DFT results

Within r2SCAN+D4, GaN4PZn2 (I-4) (+1% (001) biaxial strain) is found to have a theoretical band gap E_g of 2.88 eV.
FMgO2Sb (P2_1/m) was studied in r2SCAN+rVV10, where its theoretical band gap E_g equals 3.74 eV.
Within HSE03, AgAl4Cu (P3m1) is found to have a theoretical band gap E_g of 0.00 eV.
Within HSE12s, rock-salt strontium monoxide (Fm-3m) (+1.2% (110) biaxial strain) is found to have a theoretical band gap E_g of 4.97 eV. When unstrained SrO (Fm-3m) is measured, the band gap is 5.8 eV.